Relaxed structures from a DFT study of one Ne atom on free-standing graphene with a divacancy whose 4 rim atoms are replaced by N

They can include metastable forms, forms that only their symmetry keeps from distorting, and reference structures, such as a clean host or a free molecule. Many lattices were held, and may come from another functional. Learned potentials proposed many of the starting structures, and made any amorphous part.

A sheet (66 C, 4 N and 1 Ne atoms), relaxed in r2SCAN+rVV10:
71
Lattice="14.7365 0 0 -7.3683 12.7622 0 0 0 14" pbc="T T F"
N 1.867 0.419 5.683
C 1.866 1.742 5.715
N -0.569 1.825 5.681
C 0.578 2.486 5.714
C 4.286 0.374 5.815
C 4.304 1.785 5.811
C 3.078 2.492 5.792
C 5.544 2.484 5.839
C 12.989 2.471 5.782
C -1.817 3.898 5.815
C 0.621 3.911 5.791
C 3.077 3.907 5.822
C -0.604 4.619 5.811
C 1.846 4.617 5.822
C 4.304 4.606 5.848
C 11.683 4.598 5.846
C -0.619 6.042 5.839
C 1.839 6.029 5.848
C -1.857 12.416 5.846
C -4.353 12.483 5.785
C 9.224 0.338 5.883
C 11.719 0.272 5.934
C 6.754 0.351 5.858
C 9.248 1.75 5.876
C 11.748 1.721 5.859
C 6.773 1.768 5.855
C 10.508 2.437 5.863
C 8.013 2.464 5.867
C 5.539 3.894 5.852
C 8.003 3.883 5.867
C 10.473 3.871 5.853
C 6.772 4.594 5.868
C 9.237 4.584 5.866
C -3.071 6.024 5.859
C 4.298 6.022 5.869
C 6.762 6.012 5.885
C 9.219 6.006 5.879
C -1.853 6.748 5.856
C 0.604 6.742 5.852
C 3.069 6.732 5.869
C 5.528 6.725 5.889
C 7.985 6.712 5.896
C 10.437 6.73 5.875
C 3.062 8.149 5.888
C 5.52 8.137 5.913
C 7.971 8.135 5.921
C -4.317 8.156 5.885
C -1.871 8.17 5.867
C 0.594 8.161 5.868
C 4.289 8.848 5.912
C 6.745 8.844 5.938
C -3.107 8.883 5.878
C -0.636 8.871 5.867
C 1.827 8.861 5.884
C 9.184 8.857 5.914
C -5.622 10.284 5.938
C -3.142 10.318 5.864
C -0.647 10.29 5.866
C 1.822 10.271 5.894
C 4.288 10.262 5.937
C -4.381 11.033 5.862
C -1.882 11.005 5.854
C 0.594 10.986 5.877
C 3.062 10.97 5.918
C 0.612 12.403 5.873
C 3.08 12.381 5.911
C 6.789 10.269 6.006
N 7.935 10.93 6.032
C 5.5 11.012 6.004
N 5.5 12.336 6.028
Ne 0.184 0.44 8.319

A sheet (66 C, 4 N and 1 Ne atoms), relaxed in r2SCAN+rVV10:
71
Lattice="14.7365 0 0 -7.3683 12.7622 0 0 0 14" pbc="T T F"
Ne 7.12 12.332 5.659
N 1.868 0.422 7.974
C 1.867 1.745 8.005
N -0.568 1.828 7.973
C 0.578 2.489 8.005
C 4.287 0.378 8.107
C 4.305 1.789 8.101
C 6.774 1.772 8.147
C 3.079 2.496 8.081
C 5.545 2.488 8.129
C 12.989 2.474 8.076
C -1.817 3.901 8.107
C 0.622 3.914 8.081
C 3.078 3.91 8.111
C 5.54 3.898 8.141
C 10.474 3.875 8.146
C -0.603 4.623 8.101
C 1.847 4.621 8.111
C 4.305 4.61 8.137
C 11.684 4.602 8.138
C -0.618 6.046 8.129
C 1.84 6.033 8.138
C 0.605 6.746 8.142
C -1.852 6.752 8.147
C -1.881 11.008 8.146
C -1.856 12.42 8.138
C -4.352 12.486 8.077
C 9.225 0.342 8.179
C 11.72 0.276 8.238
C 6.755 0.355 8.151
C 11.748 1.725 8.157
C 9.249 1.754 8.171
C 10.509 2.441 8.158
C 8.014 2.468 8.159
C 8.004 3.888 8.159
C 6.773 4.598 8.159
C 9.238 4.588 8.158
C -3.07 6.028 8.151
C 4.299 6.026 8.158
C 6.763 6.016 8.176
C 9.22 6.01 8.17
C 3.07 6.736 8.158
C 5.529 6.73 8.179
C 7.986 6.717 8.188
C 10.438 6.735 8.167
C 5.521 8.141 8.205
C 7.972 8.14 8.215
C -4.316 8.16 8.179
C -1.869 8.174 8.16
C 0.595 8.165 8.159
C 3.064 8.153 8.179
C 6.747 8.848 8.234
C -3.106 8.887 8.171
C -0.635 8.875 8.159
C 1.829 8.865 8.176
C 4.29 8.852 8.205
C 9.185 8.861 8.209
C -5.621 10.288 8.238
C -3.141 10.322 8.158
C -0.645 10.294 8.159
C 1.824 10.275 8.188
C 4.29 10.267 8.234
C -4.38 11.037 8.157
C 0.595 10.99 8.171
C 3.063 10.974 8.215
C 0.613 12.407 8.167
C 3.081 12.385 8.209
C 6.79 10.273 8.309
N 7.937 10.934 8.341
C 5.502 11.017 8.309
N 5.501 12.34 8.341
